DFT results

When an O vacancy with added 2 H near the interface of Al2O3 on cation-terminated In0.5Ga0.5As(001) (0.1 Å into the In0.5Ga0.5As from interface 1, the upper cation-terminated (001) face of In0.5Ga0.5As against Al2O3) is calculated with HSE06 (remark: one site in one model; a metastable level; this method missed its lab check), the +1/0 trap level above the In0.5Ga0.5As valence band edge is 0.03 eV.